Simulation summary

In–N bond rupture by aqueous H3PO4 attack on the [In(OH)3–NH2]⁻ cluster used to model InN in alkali (plus 3 explicit H2O, etchant conc. 1 M, route beginning with attachment of the incoming group to the metal) was studied in LC-ωPBE-D3(BJ)/SMD//B3LYP-D4 (remark: this method missed its lab check; the metal has fewer neighbors than in many solids, so may react far more easily than its film; the metal may hold too few waters; ωB97M-V's barriers on metals are below measured ones), where its maximum Gibbs energy rise from the reactants or any on- or off-path minimum to a later transition state at 25 °C equals 51.5 kJ/mol.

the reaction SiH3N(CH3)2* → N(CH3)2* + SiH3* on Si-terminated MnP-type RhSi(011) (axes b < a < c) precovered with 3.8 N(CH3)2 per nm² (simulation cell of 1.58 nm² in the surface plane) was studied in rev-vdW-DF2 (remark: this method missed its lab check on clean surfaces' barriers; an adsorbed state may be short-lived; it may split as it lands; the layer rearranges into a higher form than its reference, and a lower one may exist; only an estimate, as no saddle converged), where its forward barrier E_a,fwd, referenced to the adsorbed reactant equals 0.27 eV.

One H2O molecule in glassy CaMgSi2O6 (most stable site in a single supercell, center 2.16 Å from the nearest unperturbed host atom, shortest guest–host distance d(H–O) = 1.51 Å) was studied in PBE0-D3(BJ) on r2SCAN+rVV10 geometries (remark: not checked against measurements; a learned potential made the glass; bonds of the glass change; for the intact gas, which may also react with the glass), where its solution energy E_sol (gas-phase reference, negative = bound) equals -0.94 eV.

A (100)-oriented surface of Pt3Ti (Pm-3m) (L12 structure, 15.7 Å slab, relaxed in the 1×1 cell, cut between atomic planes 1.96 Å apart, with Pt and Ti outermost on one side and Pt on the other, on the side cut with Pt and Ti outermost, for the outermost Ti atom) was studied in r2SCAN, where its vertical shift from the bulk lattice site (positive towards the vacuum) equals 0.00 Å, its in-plane displacement from the bulk position equals 0.00 Å, its Bader effective charge Q equals 1.55 e and its minimum Ti-Pt distance equals 2.772 Å.

Within r2SCAN+rVV10, polar orthorhombic (Pca21) HfO2 with La on 9.38% of the cation sites and V on 9.38% of the cation sites (stress-free, one quasi-random Hf26La3V3O64 cell, single domain, axis 1 the long one and 3 along the polarization as counted from fluorite) (remark: the polar phase is strongly distorted) is found to have a clamped-ion e33 of 0.45 C m⁻², an internal-relaxation part of the piezoelectric stress coefficient e33 of -2.80 C m⁻² and a C33 at fixed internal atomic coordinates of 428 GPa.

Within HSE06 (relaxed in HSE06) + transition-state theory with r2SCAN prefactors, H_i in amorphous InGaZnO4 generated with a cooling rate of 270 K/ps (S3 (168-atom structural model)) (remark: a learned potential made the glass; the activation energy is too high, to judge by measurements) is found to have a log₁₀(D₀ / cm² s⁻¹) for charge state +1, 100–400 °C of -0.9.

Within r2SCAN, C on Si's site next to interstitial H in alpha-quartz SiO2 (P3221) (net spin 1 μB at charge 0 and 0 μB at charge -1, in a metastable form at charge 0) (remark: one charge is never the lowest (negative U); this method missed its lab check) is found to have a (0/−) level relative to the valence band maximum of 3.73 eV and a (0/−) level's depth below the conduction band minimum of 2.87 eV.

Within r2SCAN+rVV10//rev-vdW-DF2, the reaction dmap* + HCOOH* → Hdmap* + HCOO* on Cu(111) (Hdmap: 1-dimethylamino-2-propanol, dmap: 1-dimethylamino-2-propoxide) (remark: the same calculation in rev-vdW-DF2 missed its lab check; no saddle, as the path falls straight to the products) is found to have a maximum energy along the proposed reaction path, relative to the separately adsorbed reactants of 0.10 eV.

Within r2SCAN, Al on Zn's site next to a vacancy of Zn in zinc-blende ZnS (F-43m) (in the lowest form on its migration path) (remark: not checked against measurements) is found to have a P_min (q = -1, E_F at VBM), lowest principal value of the elastic dipole tensor P_ij (P > 0 for expansion) of -4.7 eV, a middle principal elastic dipole moment at charge -1, Fermi level at VBM (sign convention: positive expands the crystal) of -4.6 eV and an elastic dipole tensor, max. principal value (q = -1, E_F at VBM, > 0 for expansion) of -4.0 eV.

Within r2SCAN+rVV10//rev-vdW-DF2, HCOO adsorbed on Ru(10-15) precovered with 1.8 acac per nm² (1.69 nm² cell, acac: acetylacetonate) (remark: the same calculation in rev-vdW-DF2 missed its lab check on clean surfaces) is found to have a ΔE_f (vs. H2O(g), CH4(g), H2(g)) of -0.09 eV.

A C atom (bonded to 3 H and C; 3.5 Å above the adsorbate-free surface's top heavy atom; one of 3 alike) of intact adsorbed Si(OEt)4 on bare (0001) β-Si3N4 (coverage = 0.67/nm2) was studied in r2SCAN ΔSCF on r2SCAN+rVV10 geometries (remark: its lab check passed, but had no case like this; the surface is metastable, as it has a lower form; partly dissociated, with a bond stretched by over 18%), where its C 1s core ionization energy (relative to the vacuum level of the surface with no adsorbate, calibrated using one experimental peak) equals 290.81 eV.

A Zn atom (with a share of the trapped electrons; neighbours O at 1.92 and 2.05 Å; nearest metal Zn at 2.41 Å; 1.84 Å from the defect) at an O vacancy holding one H (charge -1; as H on metal; the missing O was bonded to 4 Zn; nearest metals Zn at 1.6 Å, Zn at 1.8 Å, Zn at 1.8 Å, Zn at 2.5 Å and Zn at 3.4 Å) in amorphous Ga-Zn oxide (Ga:Zn = 1:5) was studied in LAK on r2SCAN geometries (remark: such values missed their lab check; a learned potential made the glass; metals trap two of the electrons, and in HSE06 such forms are almost never as stable as charge +1), where its C_Q(⁶⁷Zn) equals 40.5 MHz and its electric field gradient asymmetry parameter equals 0.61.

Within r2SCAN on HSE06 geometries, substitutional Au in cubic diamond (C) (charge +2, spin 1/2, about C3v symmetry, nucleus: C with 3 C at 1.50 Å and 1 Au at 1.89 Å, with the most spin) is found to have a Voronoi atomic spin population ρ of 0.408 electrons.

Within r2SCAN, interstitial H near the a-HfO2/a-SiO2 interface (4.0 Å from interface 1 in a-HfO2, bonded to 1 O for q = +2 and to 3 Hf for q = -1) (remark: one site in one model; the H stays a proton, with its electrons on the stack's own atoms; its depth differs with its charge; the same calculation in HSE06 missed its lab check) is found to have an effective electron correlation energy, U_eff, of the defect in charge state 0 of -3.35 eV.

A pair made of C replacing O and Ta replacing Hf in ordered Hf0.5Zr0.5O2 (Pc) (chemically ordered alloy, most stable configuration at every charge state) was studied in HSE06 (remark: not checked against measurements), where its P_min (q = +3, E_F at VBM), lowest principal value of the elastic dipole tensor P_ij (P > 0 for expansion) equals 0.0 eV, its middle principal elastic dipole moment at charge +3, Fermi level at VBM (sign convention: positive expands the crystal) equals 7.3 eV and its elastic dipole tensor, max. principal value (q = +3, E_F at VBM, > 0 for expansion) equals 10.8 eV.

Within HSE06, the F interstitial in rhombohedral LaAlO3 (R-3c) (each chemical potential set to the energy per atom of the pure element) (remark: a lower state may be missing; not checked against measurements) is found to have a defect formation energy at mid-gap of 0.85 eV, a thermodynamically stable charge state at E_F = E_VBM + E_g/2 of -1 e, a defect formation energy at the valence band maximum (q = +1) of -1.50 eV and a defect formation energy at the valence band maximum (q = -1) of 3.59 eV.

Si3H8* ⟶ SiH3SiHSiH3* + H* on a 7.6 nm⁻² Si-precovered, Si-terminated IrSi(011) surface (b < a < c) (simulation cell of 1.57 nm² in the surface plane) was studied in RPBE//rev-vdW-DF2 (remark: it binds differently on the clean surface; the clean surface's value is doubtful), where its change in apparent activation energy relative to the clean surface, both measured from the gas phase equals 0.20 eV.

V_N near the interfaces of SiO2 on polar-terminated Al0.25Ga0.75N (3.9 Å into the Al0.25Ga0.75N from interface 1, the metal face, (0001), of Al0.25Ga0.75N against SiO2, at a site bonded to 2 Al + 2 Ga) was studied in HISS (remark: one site in one model; includes a wider rearrangement of the stack; the same calculation in HSE06 missed its lab check), where its defect transition level (+1/0) above E_V of Al0.25Ga0.75N equals 3.78 eV and its defect transition level (0/-1) above E_V of Al0.25Ga0.75N equals 3.83 eV.

Within ωB97M-V/SMD//B3LYP-D4, the reaction SiF3-SiH2SiH3 + HF (Si-Si cleavage, aqueous, Si cluster model) (with 3 extra explicit water molecules and 1 M etchant, via an associative route) (remark: this method missed its lab check) is found to have a Gibbs energy change ΔG for forming the prereaction complex from the separated reactants at 25 °C of 20.4 kJ/mol, a first transition-state Gibbs energy referenced to infinitely separated reactants (silicon–fluorine bond formation and 2 hydrogen transfers, 25 °C) of 23.8 kJ/mol, a relative Gibbs energy of the intermediate adduct (25 °C, separated reactants taken as zero) of 2.4 kJ/mol, a TS2 free energy referenced to the infinitely separated reactants (Si–Si bond rupture and H transfer, 25 °C) of 92.3 kJ/mol and a product-complex free energy at 25 °C, referenced to the free reactants of -105.7 kJ/mol.

Within HISS, an O vacancy with added N near the interface of nitrided SiO2 on the polar faces of 4H-SiC (nitrided a-SiO2 on 4H-SiC(0001), Si face, interface 1, 0.9 Å into the SiO2) (remark: one site in one model; not checked against measurements) is found to have a binding energy of N relative to a free N atom (positive if bound), charge state 0 before and after binding of 5.13 eV, an energy gain on capture of a neutral N atom from vacuum (Fermi level at the centre of the 4H-SiC gap, positive if exothermic) of 5.19 eV and a N binding energy E_b (free-atom reference, positive if bound, E_F at the 4H-SiC CBM) of 7.02 eV.

Within optB88-vdW on rev-vdW-DF2 geometries, an ordered monolayer of the sulfonic acid C4H10O3S (R-SO3H → RSO3* + H*, R = butyl, H* on a surface anion) on rutile TiO2, clean (110) surface (packing density 5.23 molecules/nm², 2 per supercell) (remark: not checked against measurements; sensitive to the slab's thickness; not every molecule is bonded to the surface; protons moved, so the layer isn't quite the equation's product) is found to have a reaction energy per molecule relative to the uncoated surface and gas-phase molecules (negative = favorable) of -2.00 eV.

A Zn atom (with a share of the trapped electrons; neighbours O at 1.98, 1.99 and 2.14 Å; nearest metal Ga at 2.44 Å; 3.31 Å from the defect) at interstitial H (charge -1; as a hydroxyl; nearest metals Ga at 2.4 Å, Zn at 2.7 Å, Ga at 2.7 Å, Ga at 3.0 Å and Zn at 3.1 Å) in amorphous Ga-Zn oxide (Ga:Zn = 2:1) was studied in LAK on r2SCAN geometries (remark: such values missed their lab check; a learned potential made the glass; metals trap two of the electrons), where its C_Q(⁶⁷Zn) equals 20.3 MHz and its electric field gradient asymmetry parameter equals 0.34.

Within dielectric-dependent r2SCAN hybrid on r2SCAN geometries, O on P's site at the P core of the perfect 60° dislocation in InP (F-43m) (Burgers vector 1/2⟨110⟩, line along ⟨110⟩, glide plane (111), core structure: glide set, with a 5/7 ring and a single period, one defect per 16.7 Å of line) (remark: the same calculation in r2SCAN missed its lab check in Si; includes the potential of a charged line, which depends on the cell) is found to have a defect–dislocation binding energy for q = +1, positive for attraction of 1.86 eV.

Within HSE06 ΔSCF on r2SCAN geometries, an O atom (of a hydroxyl; neighbours In at 2.22 Å (which has 5 O), In at 2.30 Å (5 O), In at 2.44 Å (6 O); H at 0.975 Å; 0.98 Å from the defect) at two interstitial H from a split H2 (charge 0; as one H on metal and a hydroxyl; the metals nearest to either H are Zn at 1.7 Å, In at 2.1 Å, In at 2.6 Å, In at 2.8 Å and In at 2.9 Å) in amorphous oxide of In and Zn in the atomic ratio 2:1 (remark: a learned potential made the glass) is found to have an O 1s BE shift vs. mean O BE of the defect-free film of 1.64 eV.